formula, symmetry, system, functional, remark, result
amorphous InZnO_x (In/Zn = 1/2), -, "O atom (of a hydroxyl; neighbours Zn at 1.96 Å (which has 4 O), Zn at 2.00 Å (5 O), In at 2.20 Å (6 O); H at 0.993 Å; 0.99 Å from the defect) at two interstitial H from a split H2 (charge 0; as one H on metal and a hydroxyl; the metals nearest to either H are Zn at 1.6 Å, Zn at 2.4 Å, Zn at 2.4 Å, Zn at 2.5 Å and In at 2.6 Å)", r²SCAN, not checked against measurements; a learned potential made the glass; with the core hole its sign may differ, O 1s XPS binding energy shift (initial-state approximation) referenced to the mean of all O sites in the defect-free film 0.91 eV; initial-state oxygen 1s core-electron binding energy minus that of the same atom without the defect 1.13 eV
TiAl, P4/mmm, "L10 structure, in shear on (110) along [1-10], other stresses relaxed", GGA-PBEsol, -, true shear stress at a shear strain of 21% 7.02 GPa; true shear stress at a shear strain of 22.4% 7.09 GPa; true shear stress at a shear strain of 24.5% 6.94 GPa; true shear stress at a shear strain of 28% 5.30 GPa
HCHO(a) → CH2(a) + O(a) on the Ru(0001) surface with a preadsorbed chlorine density of 5.9 atoms/nm², -, periodic surface cell of 1.02 square nanometres, harmonic transition-state theory on rev-vdW-DF2, this method missed its lab check on clean surfaces' barriers, "log10 of the forward rate constant in s⁻¹ at 200 °C 3.4; log10 of the forward rate constant in s⁻¹ at 300 °C 5.1; log10 of the forward rate constant in s⁻¹ at 400 °C 6.4; log10 of the reverse rate constant in s⁻¹ at 300 °C, per site at unit coverages -3.4"
Si(100)-2×1 surface with one OH and one H per dimer and all OH groups aligned on one side of the row, -, "reaction O-H* + O-AlMe(OiPr)* → (O)2Al(OiPr)* + CH4 (later ligand exchange; following O-H* + AlMe2(OiPr) → O-AlMe(OiPr)* + CH4; the grafted Al is bonded to one O and one OH of the surface), computational cell spanning 1.18 nm^2", RPBE//r2SCAN+rVV10, r2SCAN+rVV10 missed its lab check on barriers, "energy barrier 0.74 eV; Ea,rev, largest minimum-to-saddle rise 1.49 eV"
gaseous C2H5Cl, -, name: chloroethane, ωB97M-V//ωB97X-D3(BJ), -, Cl 3p character of the excess-electron orbital in the fragmented anion 82 %; C 2p character of the excess-electron orbital in the fragmented anion 15 %; ⟨r²⟩^(1/2) of the extra electron's orbital in the dissociated anion 2.0 Å
magnesium-doped AlP (F-43m) with a dopant concentration of 3.8×10²⁰ atoms/cm³ (1.56% of the aluminum replaced), -, "periodic neutral impurities, r2SCAN lattice of the undoped host, spin-orbit coupling neglected", TASK on r2SCAN geometries, not checked against measurements, "Fermi velocity relative to that of the undoped band, corrected for supercell zone folding 0.85; retained spectral weight (unfolded band, Fermi surface) 76 %; fraction of the band's weight on magnesium at the Fermi surface 0.9 %; contribution of the replaced host atom to the band at the Fermi surface before doping 0.2 %"
reaction of Sn(CH3)4 with HI to form Sn(CH3)3I and CH4 in the gas phase, -, -, ωB97M-V//ωB97X-D3(BJ), -, κ_Eck at 100 °C for the highest-lying TS 2.5; κ_Eck at 200 °C for the highest-lying TS 1.7; κ_Eck at 300 °C for the highest-lying TS 1.4; κ_Eck at 400 °C for the highest-lying TS 1.3
zincblende GaAs, -, "La substituting for Ga, charge-neutral defect, La displaced from the lattice site after relaxation", r2SCAN + T-matrix, "not checked against measurements; rough, as an atom is too loosely held to be harmonic", "lowest-lying phonon scattering resonance frequency, phase-shift derived, sharp or broad 0.96 THz"
amorphous InGaZnO4, -, "Zn atom (neighbours O at 1.94, 2.01 and 2.04 Å; H at 1.68 Å; nearest metal In at 2.94 Å; 1.68 Å from the defect) at an O vacancy holding one H (charge -1; as H on metal; the missing O was bonded to 3 In and 1 Zn; nearest metals In at 1.7 Å, Zn at 1.7 Å, In at 2.1 Å, In at 2.5 Å and Ga at 3.6 Å)", r²SCAN, "such values missed their lab check; a learned potential made the glass; it may ionize in a larger cell; metals trap two of the electrons, and in HSE06 such forms are almost never as stable as charge +1", ⁶⁷Zn quadrupolar coupling constant C_Q 12.8 MHz; quadrupolar asymmetry 0.54
short-circuited Ir(111)/Hf0.5Zr0.5O2(111)/Ir(111) capacitor with the film in the ferroelectric Pca2_1 phase, -, "6 cation planes thick, ordered alloy, fcc Ir strained to fit the film, abrupt single-domain model, polarization counted from cubic fluorite, with 1/2 F added for each outermost cation at its top interface, polarized toward the top interface", PBEsol with a finer k-mesh on r2SCAN+rVV10 geometries, not checked against measurements; includes any change in the interface's reconstruction, "energy change from the stoichiometric interface (relative to F2 at 0 K, uncorrected) -3.01 eV per F added"
polar Pca2₁ ZrO2 containing Ga on 6.25% of cation sites together with compensating O-site vacancies on 1.56% of O sites, -, "(111) film, εxx = εyy = 0%, single SQS cell (Zr30Ga2O63), lowest unconstrained switching pathway found, 32 f.u. switched", HSE06 on r2SCAN+rVV10 geometries, not checked against measurements, polarisation switching barrier 20.8 meV per formula unit
perovskite-phase BaZrO3 with 1 aluminum substituted for zirconium and 1 hydrogen interstitial for every 8 formula units, -, "0 K clamped monodomain response, lowest-energy atomic arrangement found, zero-stress geometry in Pm, axes apc ≤ bpc ≤ cpc", r2SCAN+rVV10 with PBEsol's Born charges and ε∞, not checked against measurements; functionals disagree on whether it's polar; its symmetry isn't settled, "effective k value along c over ±1 MV/cm 42.9; induced polarization at 1 MV/cm in the stiffer direction along the c axis 3.67 μC/cm2; U_stored (1 MV/cm, E ∥ c, stiffer polarity) 1.83 J/cm³; change in c-axis polarization on applying 1 MV/cm along c with the softer polarity 3.75 μC/cm2; Wst at 1 MV/cm (field along the softer of ±c) 1.87 J/cm³"
a regular O atom (as a self-trapping site) near the interface of amorphous HfO2 on amorphous SiO2, -, "1.1 Å into the amorphous HfO2 from interface 1, at a site bonded to 2 Hf, Fermi level at the VBM of amorphous HfO2", HSE, one site in one model; not checked against measurements, "formation energy referenced to the neutral as-built site, charge state +2 -0.70 eV; formation energy referenced to the neutral as-built site, charge state +1 -0.13 eV; formation energy referenced to the neutral as-built site, charge state 0 0.00 eV"
4H-SiC, -, "pair made of N substituting for C and a Si-site vacancy, C_h–Si_k site pair, total magnetization 1 μ_B (q = -2) and 0 μ_B (q = -3)", r²SCAN, "the carrier changes its orbital on the way; such barriers missed their lab check, and real ones can be far lower", classical electron capture barrier at charge -2 from the configuration coordinate diagram 0.00 eV; Marcus barrier for electron capture in charge state -2 0.00 eV
baddeleyite-type HfO2, -, "vanadium substituting for Hf, charge +2, spin 1/2, about C1 symmetry, nucleus: O with 1 V at 1.87 Å and 3 Hf at 2.29 to 2.78 Å, 2.44 Å from the atom with the most spin", HSE, "a lower, rearranged state exists", p-orbital spin population in the atom's PAW sphere 0.089 electrons
bond-breaking step CH3CH2OH* → CH2CH2OH* + hydrogen adatom on molybdenum (110) with a preadsorbed (CH3)3CN density of 2.9 nm⁻², -, periodic surface cell of 1.75 square nanometres, harmonic transition-state theory on RPBE//rev-vdW-DF2, -, "log10 of the reverse rate constant in s⁻¹ at 300 °C, per site at unit coverages 4.4; log10 of the probability of reaction per impinging gas molecule at 300 °C, provided the layer does not block it -21.3"
the reaction Rh(CH2CHCH2)(CO)2* → Rh(CH2CHCH)(CO)2* + H* on Rh(111) precovered with 6.0 NH per nm², -, 1.01 nm² cell, rev-vdW-DF2, "this method missed its lab check on clean surfaces' barriers; the layer rearranges into a higher form than its reference, and a lower one may exist", "ETS − EIS, with the adsorbed reactant as initial state 0.92 eV; apparent activation energy relative to the gas-phase reactant -1.46 eV; TS energy shift, covered minus clean surface, gas-referenced 1.12 eV"
GaAlSb2, P-4m2, "Rh on Al's site, an ordered alloy", HSE, a lower state may be missing, ZPL (h⁺ capture at q = -1) 0.63 eV; reorganisation energy λ for hole capture by a centre of charge -1 0.14 eV; avg. phonon energy (h⁺ capture at q = -1) 17 meV; lower limit on the Huang–Rhys factor for hole capture by a center of charge -1 8.1; classical barrier for nonradiative hole capture in charge state -1 0.45 eV; PL peak position for radiative hole capture by the -1 charge state 0.49 eV
single Mo adatom at a type-A step edge (square microfacet) of Os(0001), -, -, transition-state theory on RPBE with r2SCAN+rVV10's prefactor, the same calculation in r2SCAN+rVV10 missed its lab check on barriers, single-path rate of adatom descent at the step via the hopping mechanism at 25 °C 3.6e-05 s⁻¹; single-path rate of adatom descent at the step via the hopping mechanism at 100 °C 0.10 s⁻¹; single-path rate of adatom descent at the step via the hopping mechanism at 250 °C 880 s⁻¹; single-path rate of adatom descent at the step via the hopping mechanism at 400 °C 130000 s⁻¹
[TeO(H2PO4)2(OH)3]− in water, -, "octahedral, singlet, ligand bound by 2 phosphoryl O, protonated at phosphoryl O ×4; ligand, in any protonation state: phosphate", B3LYP-D4/C-PCM with no outer waters, -, maximum harmonic vibrational wavenumber 3728 cm-1
rutile SnO2, -, "pair made of Nb substituting for Sn and a Sn-site vacancy, charge -2, spin 1/2, about C1 symmetry, nucleus: Sn with 6 O at 2.02 to 2.07 Å, 2.06 Å from the atom with the most spin", HSE, -, net unpaired spin inside the atomic Voronoi polyhedron -0.007 electrons; s-orbital spin population in the atom's PAW sphere -0.006 electrons; p-orbital spin population in the atom's PAW sphere -0.008 electrons; f component of the site's PAW-sphere spin magnetisation 0.003 electrons
Bi_5 on clean β-Si3N4(0001), -, non-reacted adsorption configuration, GGA-PBEsol, "the same calculation in r2SCAN+rVV10 missed its lab check; the surface is metastable, as it has a lower form", energy change on going from the flat-lying to the heaped or upright form 0.50 eV
gaseous Ga(C8H13O3)3 (C8H13O3 has SMILES CC([O-])=CC(=O)OC(C)(C)C), -, "from the crystal with space group P21/c, 4 formula units per primitive cell, hypothetical packing copied from the Al analogue", rev-vdW-DF2, -, dipole moment 3.71 D; ⟨Ga–O⟩ 1.979 Å
the reaction CF2C(O)CHC(CF3)O* → CF3C(O)CHC(CF)O* + F* on Al/Cu-terminated θ-CuAl2(101), -, -, harmonic transition-state theory on r2SCAN+rVV10//rev-vdW-DF2, the same calculation in rev-vdW-DF2 missed its lab check on barriers; the saddle has no imaginary mode on a rigid slab, "log10 of the forward rate constant in s⁻¹ at 200 °C 9.8; log10 of the forward rate constant in s⁻¹ at 300 °C 10.1; log10 of the forward rate constant in s⁻¹ at 400 °C 10.3; log10 of the reverse rate constant in s⁻¹ at 300 °C, per site at unit coverages -11.1"